bixbyite In2O3 (Ia-3), N on O's site, charge -1, no free-carrier scattering
functional: PBEsol (partly with r²SCAN force constants) + T-matrix and Boltzmann transport
remark: the same calculation in r2SCAN missed its lab check on dopants that give free carriers; the defect's scattering is probably a little low
phononic thermal conductivity at 300 K with 1 × 10¹⁷ defects per cubic centimeter: 12.8 W/mK
κ_lat(300 K) at a defect concentration of 1×10¹⁸ cm⁻³: 12.8 W/mK
phononic thermal conductivity at 300 K with 1 × 10¹⁹ defects per cubic centimetre: 12.8 W/mK
κL at 300 K with 1 × 10²⁰ defects/cm³: 12.6 W/mK
κL at 300 K with 1 × 10²¹ defects/cm³: 11.2 W/mK

AlN, chromium at the aluminum position, charge state 0, 3 unpaired spins, isotropic average
functional: PBEsol (partly with r²SCAN force constants) + T-matrix and Boltzmann transport
remark: the same calculation in r2SCAN missed its lab check; leaves out scattering by the defect's spin or reorientation; from a small supercell, whose images affect the defect strongly; the force constants are rough; sensitive to a small gap between the defect's levels
phononic thermal conductivity at 300 K with 1 × 10¹⁷ defects per cubic centimeter: 311 W/mK
κ_lat(300 K) at a defect concentration of 1×10¹⁸ cm⁻³: 300 W/mK
phononic thermal conductivity at 300 K with 1 × 10¹⁹ defects per cubic centimetre: 240 W/mK
κL at 300 K with 1 × 10²⁰ defects/cm³: 119 W/mK
κL at 300 K with 1 × 10²¹ defects/cm³: 35.3 W/mK

AlAs, germanium at the arsenic position, defect charge +1, spin moment 2 μB, concentration 1·10²⁰ cm⁻³, neglecting scattering by free electrons and holes
functional: r²SCAN + T-matrix and Boltzmann transport
remark: this method missed its lab check on dopants that give free carriers; leaves out scattering by the defect's spin or reorientation; rough, as its electronic state depends on the k-points; sensitive to a small gap between the defect's levels
LTC at 300 K with the defect modelled solely by its mass difference ΔM: 100 W/mK

OZn, carbon at the oxygen position, charge state +4, off-site C (interstitial–vacancy-like), free-carrier scattering neglected, defect concentration 1×10²⁰ cm⁻³
functional: r²SCAN + T-matrix and Boltzmann transport
remark: this method missed its lab check on dopants that give free carriers; the defect's scattering is probably a little low; rough, as an atom is too loosely held to be harmonic
lattice thermal conductivity perpendicular to the c axis at 300 K: 13.1 W/mK
κph(300 K) along c: 14.4 W/mK

C (Fd3̄m), beryllium at a substitutional site, net charge: +1, unpaired electrons: 3, free-carrier scattering omitted
functional: PBEsol (partly with r²SCAN force constants) + T-matrix and Boltzmann transport
remark: the same calculation in r2SCAN missed its lab check on dopants that give free carriers; leaves out scattering by the defect's spin or reorientation; from a small supercell, whose images affect the defect strongly
phononic thermal conductivity at 300 K with 1 × 10¹⁷ defects per cubic centimeter: 2310 W/mK
κ_lat(300 K) at a defect concentration of 1×10¹⁸ cm⁻³: 2230 W/mK
phononic thermal conductivity at 300 K with 1 × 10¹⁹ defects per cubic centimetre: 1770 W/mK
κL at 300 K with 1 × 10²⁰ defects/cm³: 880 W/mK
κL at 300 K with 1 × 10²¹ defects/cm³: 337 W/mK

zinc-blende CSi, iron at the silicon position, defect charge +2, spin moment 2 μB, concentration 1·10²⁰ cm⁻³, neglecting scattering by free electrons and holes
functional: PBEsol (partly with r²SCAN force constants) + T-matrix and Boltzmann transport
remark: the same calculation in r2SCAN missed its lab check on dopants that give free carriers; the defect's scattering is probably a little low; leaves out scattering by the defect's spin or reorientation; may not be converged in the phonon mesh; from a small supercell, whose images affect the defect strongly
lattice thermal conductivity κL at 300 K including only the force-constant perturbation of the defect: 321 W/mK

AlSb (F-43m), C on Al's site, charge -1, no free-carrier scattering, 1e20 defects/cm³
functional: PBEsol (partly with r²SCAN force constants) + T-matrix and Boltzmann transport
remark: the same calculation in r2SCAN missed its lab check on dopants that give free carriers; the defect's scattering is probably a little low; from a small supercell, whose images affect the defect strongly
κph at 300 K for a 20 nm phonon-boundary scattering length: 4.19 W/mK
κph at 300 K for a 100 nm phonon-boundary scattering length: 8.90 W/mK
κph at 300 K for a 1000 nm phonon-boundary scattering length: 16.6 W/mK

wurtzite GaN (P63mc), Si on N's site, neutral, 1 unpaired electron, averaged over directions
functional: r²SCAN + T-matrix and Boltzmann transport
remark: this method missed its lab check; leaves out scattering by the defect's spin or reorientation; the change in the bonds probably reaches beyond the atoms calculated
phononic thermal conductivity at 300 K with 1 × 10¹⁷ defects per cubic centimeter: 239 W/mK
κ_lat(300 K) at a defect concentration of 1×10¹⁸ cm⁻³: 230 W/mK
phononic thermal conductivity at 300 K with 1 × 10¹⁹ defects per cubic centimetre: 178 W/mK
κL at 300 K with 1 × 10²⁰ defects/cm³: 77.8 W/mK